Computed values

## wurtzite Al0.67Sc0.33N(0001) film sandwiched between Ti-terminated TiN(111) electrodes under short-circuit conditions, 8 cation planes thick, ordered alloy with zigzag chains of the rarer cation, rock-salt TiN strained to fit the film, single domain, with 1/3 O added for each outermost cation at its top interface, polarized toward the top interface, planes counted from the interface that the polarization points away from
r2SCAN+rVV10 results
remark: not checked against measurements; the electrode is strained by up to 5.6%
DOS(EF) of cation plane 7: 0.0059 per eV per cation
DOS(EF) of cation plane 8: 0.064 per eV per cation

## gaseous WOCl4(SMe2), name: tetrachloro(dimethyl sulfide)oxotungsten
binary-encounter-Bethe (BEB) theory on G0W0 levels//ωB97X-D3(BJ) results
remark: not checked against measurements
peak total electron-impact ionisation cross-section: 29.9 Å²
electron energy E_max at peak ionization cross section: 71 eV

## cerium-doped HfO2 in the polar Pca2_1 phase, Ce on 12.5% of cation sites, on a (111) polar-phase template at +2% epitaxial strain, in its own energetically favored orientation, one Hf28Ce4O64 quasirandom configuration
PBEsol results
remark: not checked against measurements
shortest axis of the pseudocubic unit cell: 5.116 Å
middle pseudocubic lattice parameter: 5.136 Å
max(apc, bpc, cpc): 5.310 Å

## hexagonal La2O3 in P-3m1, Hf on La's site next to Zr on La's site, in its lowest form at each charge
r2SCAN results
remark: not checked against measurements
(-1/0) thermodynamic transition level above the valence band edge: 4.15 eV
linear pressure coefficient of ε(0/-1) − E_VBM: -17 meV/GPa
pressure coefficient of the (0/-1) transition level relative to the conduction band, as depth below the CBM: 19 meV/GPa

## non-crystalline In-Zn oxide of metal composition In:Zn = 1:1, O atom (bonded to 1 In and 2 Zn; 3.30 Å from the defect) at an O vacancy (charge +2; the missing O was bonded to 1 In and 3 Zn; nearest metals In at 1.9 Å, Zn at 2.2 Å, Zn at 2.6 Å, Zn at 3.0 Å and Zn at 3.3 Å)
LAK on r2SCAN geometries results
remark: such values missed their lab check; a learned potential made the glass; includes a lasting rearrangement of the glass; the sign means little, as η is near 1
¹⁷O quadrupole coupling constant (C_Q): -3.26 MHz

## adsorbate-free Ir(111) surface, ordered monolayer of the thiol C7H8S (R-SH → RS* + ½ H2, R = benzyl), 4.49 molecules/nm², 2 per cell
rev-vdW-DF2 results
remark: not checked against measurements; a thicker slab probably binds a little more strongly
reaction energy per molecule relative to the uncoated surface and gas-phase molecules (negative = favorable): -2.02 eV
energy change per unit area on reaction of the gas with the uncoated surface (negative if energy is released): -9.1 eV/nm²

## 3C-SiC in F-43m, Pt on Si's site, 3C polytype, charge +1, spin 1/2, about C1 symmetry, nucleus: C with 3 Si at 1.86 to 1.89 Å and 1 Pt at 2.03 Å, 2.03 Å from the atom with the most spin
r2SCAN on HSE06 geometries results
remark: in a test radical the isotropic part was over 25% off the all-electron value
¹³C Fermi contact term a: 41.4 MHz
axial component b of the carbon-13 hyperfine tensor (A∥ = a + 2b): 22.4 MHz

## AlP (F-43m) with Cd on 3.12% of the Al sites (7.6×10²⁰ cm⁻³), periodic array of neutral dopants, at the undoped r2SCAN lattice, no spin-orbit coupling
r2SCAN results
remark: not checked against measurements
E_VBM − EF of the pure host at equal hole concentration with a homogeneous compensating background charge: 0.129 eV

## isolated HfO2(111) slab of 5 cation planes constructed from the rhombohedral R3 phase, orientation indexed to a 5.1 × 5.1 × 5.1 Å cell, 1 HF taken up at each surface in every 44 Å² lateral cell, face naming from the as-cut polarization
r2SCAN+rVV10 results
remark: not checked against measurements; the film left that phase as it relaxed, and what it became depends on the search
vertical distance from cation layer 1 to cation layer 2, counted from the surface with positive bound charge: 2.947 Å
vertical distance from cation layer 2 to cation layer 3, counted from the surface with positive bound charge: 2.966 Å
vertical distance from cation layer 3 to cation layer 4, counted from the surface with positive bound charge: 2.966 Å
vertical distance from cation layer 4 to cation layer 5, counted from the surface with positive bound charge: 2.946 Å

## Ta2N in P-3m1, random distribution of W on the Ta sublattice, defect-to-lattice-site ratio 12.1:100, corresponding to 18% of the tantalum positions
PBEsol results
root-mean-square displacement of atoms from their ideal lattice positions: 0.04 Å
max. principal strain vs. ideal crystal of equal volume, any cell, ±2 % points: 0.6 %

## Si, indium–gold defect pair (In_Si–Au_Si), charge 0, spin 1, about C3v symmetry, nucleus: Si with 4 Si at 2.35 to 2.36 Å, 7.73 Å from the atom with the most spin, mean of 6 alike
HSE06 results
remark: the ground state is unsure; the isotropic part lacks core polarization
²⁹Si Fermi contact term: -2.75 MHz
b(²⁹Si) (A∥ = a + 2b): -0.90 MHz

## the gas-phase dissociation Pt(CO)3(py)⁺ → Pt(CO)3 + pyridine⁺, py: pyridine
ωB97M-V//ωB97X-D3(BJ) results
remark: not checked against measurements
0 K dissociation energy: 2.41 eV

## bare CoSi2(111), ending in a Si-Co-Si trilayer, ordered monolayer of the carboxylic acid C13H26O2 (R-COOH → RCOO* + ½ H2, R = dodecyl), 3.28 molecules/nm², 2 per cell
rev-vdW-DF2 results
remark: this kind of calculation missed its lab check
monolayer thickness (top atom of the uncoated surface to top atom of the molecules, excluding H): 11.5 Å

## the reaction cyclo[CH(SiI)CHCHCHCH]* → cyclo[CH(Si)CHCHCHCH]* + I* on Mo/Si-terminated tetragonal MoSi2(110)
rev-vdW-DF2 results
remark: this method missed its lab check; no saddle, as the path falls straight to the products
energy of the highest point on the proposed path relative to the adsorbed reactant: 0.32 eV

## aqueous-phase In–O bond scission by HF + H3O⁺ in the In2O3 model cluster InF2(H2O)-OIn(OH)2(H2O), extra explicit H2O: 3, etchant: 1 mol/L, preassociated, pathway: metal binds incoming ligand first
LC-ωPBE-D3(BJ)/SMD//B3LYP-D4 results
remark: this method missed its lab check; the metal has fewer neighbors than in many solids, so may react far more easily than its film; the metal may hold too few waters; ωB97M-V's barriers on metals are below measured ones; forms with a further bridge, which can be much lower, were left out
largest free energy barrier at 25 °C measured from the reactants or any preceding minimum: 53.6 kJ mol⁻¹
decadic logarithm of the Eyring–Polanyi rate per bond in s⁻¹ at 25 °C with the pre-formed etchant complex at 1 mol dm⁻³: 3.4

## β-Si3N4 in P63/m, vacancy–phosphorus defect pair (Vac_N–P_Si), N site, CN = 3 (Si), d_avg = 1.74 Å, M = 0 μB (q = +2), 1 μB (q = +1)
r2SCAN results
remark: one charge is never the lowest (negative U); this method missed its lab check
(+1/+2) thermodynamic transition level above the valence band edge: 1.25 eV
(+1/+2) thermodynamic transition level below the conduction band edge: 3.73 eV

## TS1 for HF-induced cleavage of the Si-Si bond of the Si cluster model SiF3-SiH(SiH3)2 in water, 3 further explicit waters, etchant at 1 mol/L, associative path; at this point: Si-F forms and H transfer
B3LYP-D4/C-PCM results
distance between the central Si and the leaving Si: 2.321 Å
imaginary-mode frequency νi (magnitude): 57 cm-1
Si-F distance (forming bond): 2.575 Å
angle θ between the incipient bond and the bond to the leaving group (LG): 75 degrees

## amorphous In-Ga-Zn-O (In:Ga:Zn = 3:1:1), O atom (bonded to 2 In and 2 Zn; 2.36 Å from the defect) at an O vacancy with one H 2.7 Å away (charge -1; as H on metal; the missing O was bonded to 4 In; the metals nearest to the vacant site are In at 1.9 Å, In at 2.3 Å, In at 2.6 Å, In at 2.7 Å and In at 2.8 Å)
LAK on r2SCAN geometries results
remark: such values missed their lab check; a learned potential made the glass; it may ionize in a larger cell; metals trap two of the electrons, and in HSE06 such forms are almost never as stable as charge +1; the sign means little, as η is near 1
¹⁷O quadrupole coupling constant (C_Q): -1.89 MHz

## GaF3 (01-12) facet at its site of sixfold coordination, ligand transfer F* + TiCl4 → Cl* + TiFCl3, which hands Cl to a top Ga atom (originally bonded to 6 F), surface unit cell of 2.01 nm²
ωB97M-V//r2SCAN+rVV10 results
remark: not checked against measurements
energy of the most stable bound configuration located relative to reactants at infinite separation: -2.07 eV
reaction energy from the strongest-bound state located to the separated products: 1.75 eV

## gaseous SiBr(NMe2)2, name: bromobis(dimethylamido)silicon
G0W0@ωB97X-D3(BJ)//ωB97X-D3(BJ) results
remark: not checked against measurements
binding energy of occupied level 19, counted from the highest, with levels of like energy grouped: 20.5 eV
binding energy of occupied level 20, counted from the highest, with levels of like energy grouped: 21.1 eV
binding energy of occupied level 21, counted from the highest, with levels of like energy grouped: 23.1 eV
binding energy of occupied level 22, counted from the highest, with levels of like energy grouped: 23.5 eV
binding energy of occupied level 23, counted from the highest, with levels of like energy grouped: 27.8 eV
binding energy of occupied level 24, counted from the highest, with levels of like energy grouped: 28.2 eV

## bare Al(111) slab, N atom (bonded to 4 Al of the surface) of reacted NF3 (split into N (on Al) and 3 × F (on Al)), coverage = 0.91/nm2
r2SCAN ΔSCF on r2SCAN+rVV10 geometries results
remark: not checked against measurements; other products may be lower
N 1s BE shift from N with 3 bonded F neighbors in NF3 vapor (WF of the adsorbate-free surface added): -13.67 eV
initial-state N 1s binding energy shift (vs. N bound to 3 F in gaseous NF3, work function of the adsorbate-free surface added): -8.66 eV
final-state (FS) term of the N 1s CLS (ref. N bound to 3 F in NF3 gas, adsorbate-free surface WF added): -5.01 eV

## non-crystalline Ga-Zn oxide of metal composition Ga:Zn = 2:1, Ga atom (with a share of the trapped electrons; neighbours O at 1.85, 2.00 and 2.00 Å; nearest metal Ga at 2.47 Å; 1.76 Å from the defect) at an O vacancy with one H 3.5 Å away (charge -1; as H on metal; the missing O was bonded to 2 Ga and 1 Zn; the metals nearest to the vacant site are Ga at 1.3 Å, Ga at 1.8 Å, Zn at 2.1 Å, Ga at 3.2 Å and Ga at 3.5 Å)
r2SCAN ΔSCF results
remark: not checked against measurements; a learned potential made the glass; metals trap two of the electrons; without the cell's charged background, about 0.2 eV higher per unit of positive charge
ΔEB(Ga 2p) with respect to the pristine-film Ga average: -0.42 eV

## bare W(110) slab, surface W atom (bonded to H and 10 W, and to Si of the adsorbate; 0.1 Å above the adsorbate-free surface's top heavy atom; one of 3 alike) beside reacted SiH2 (split into Si (on W) and 2 × H (on W)), coverage = 0.88/nm2
r2SCAN ΔSCF on r2SCAN+rVV10 geometries results
remark: its lab check passed, but had no case like this; other products may be lower
W 4f7/2 BE (vs. EF, one-point calibration to experiment): 31.31 eV
ΔBE(W 4f7/2) vs. the substrate peak: -0.08 eV
W 4f7/2 core-level shift excluding final-state screening, relative to the same line of the substrate: 0.10 eV
W 4f7/2 final-state shift vs. the substrate line: -0.18 eV

## reaction Ni(Me-amd)2* → Ni(Me-amd)* + Me-amd* on Al-terminated NiAl(100), Me-amd: N,N'-dimethylacetamidinate
RPBE//rev-vdW-DF2 results
activation energy from the adsorbed reactant: 0.33 eV
ETS − E(gas-phase reactant): -3.31 eV

## amorphous In-Ga-Zn-O (In:Ga:Zn = 2:1:2), O atom (bonded to 2 In and 1 Ga; to 2 In, 1 Ga and 1 Zn without the defect; 3.37 Å from the defect) at interstitial H (charge -1; as H on metal; nearest metals In at 1.8 Å, In at 2.2 Å, Ga at 2.7 Å, Zn at 2.8 Å and Ga at 2.9 Å)
r2SCAN results
remark: such values missed their lab check; a learned potential made the glass; usually not the lowest form at this charge
¹⁷O quadrupole coupling constant (C_Q): 2.58 MHz
EFG asymmetry parameter η: 0.46

## GaAs, vacancy–tellurium defect pair (Vac_Ga–Te_As), charge -1, spin 1/2, about Cs symmetry, nucleus: As with 4 Ga at 2.45 to 2.47 Å, 4.05 Å from the atom with the most spin
HSE06 results
remark: sensitive to the k-mesh; the isotropic part lacks core polarization; in a test radical the isotropic part was over 25% off the all-electron value
⁷⁵As isotropic hyperfine coupling constant a_iso: 18.3 MHz
⁷⁵As anisotropic hyperfine constant b (A∥ = a + 2b): 15.3 MHz

## TiN in Fm-3m, free-standing [100] nanowire (d = 1.6 nm), longitudinal transport at 300 K, one 90-atom Ti45N45 unit per period, from projections onto atom-centered spheres
r2SCAN results
ballistic conductance fraction at undercoordinated sites: 45.0 %

## N vacancy complexed with F near the interface of coherently strained Al0.25Ga0.75N on GaN(0001), 1.6 Å into the Al0.25Ga0.75N from interface 2, the N face, (000-1), of GaN against Al0.25Ga0.75N
HSE06 results
remark: one site in one model; this method missed its lab check
thermodynamic charge-state transition energy (+2/0) from the valence band top of GaN: 2.55 eV

## TaN in P-6m2, indium interstitial migration
optB86b-vdW on r2SCAN geometries results
remark: not checked against measurements
in-plane migration barrier, (001) plane: 3.50 eV
Em (3D), upper bound: 3.81 eV
transition-state solution energy of In, highest saddle, vs. elemental bulk In: 18.57 eV
E_int − E_min, with E_int for the true interstitial and E_min for the lowest-energy form, on a host site: 0.61 eV
interstitial migration energy Em along a path that never takes a substitutional site: 3.04 eV

## GaP, gold incorporated on the gallium sublattice, charge -1, spin 1/2, about Cs symmetry, nucleus: P with 4 Ga at 2.35 to 2.37 Å, 3.84 Å from the atom with the most spin
HSE06 results
remark: the isotropic part lacks core polarization
³¹P HFC Axx (principal value of smallest magnitude): 14.4 MHz
³¹P A-tensor principal component of second-largest magnitude: 14.7 MHz
largest-magnitude eigenvalue of A(³¹P): 36.6 MHz

## Pd6 cluster on Pt(111), lowest-energy 3D or upright configuration
r2SCAN+rVV10 results
remark: the program warned about an electronic state
closest Pd···Pd contact within the cluster: 2.55 Å
shortest interatomic distance to Pt in the surface: 2.56 Å
overall charge state of the cluster from Bader charge analysis: 0.34 e
net spin magnetization of the cluster by Hirshfeld partitioning: 0.0 μ_B
cluster adhesion energy referenced to the unrelaxed gas-phase cluster in its supported shape (positive means bound): 12.16 eV

## beta-Ga2O3 in C2/m, zinc–indium defect pair (Zn_Ga–In_Ga), charge 0, spin 1/2, on the Ga site with 4 O at a mean 1.84 Å and the Ga site with 6 O at a mean 2.00 Å, about Cs symmetry, nucleus: Ga with 4 O at 1.83 to 1.87 Å, 4.44 Å from the atom with the most spin, mean of 2 alike
r2SCAN on HSE06 geometries results
remark: the isotropic part lacks core polarization; in a test radical the isotropic part was over 25% off the all-electron value
Fermi contact term for ⁶⁹Ga: -6.23 MHz
anisotropic part (A∥ − a_iso)/2 of the ⁶⁹Ga hyperfine interaction: 0.68 MHz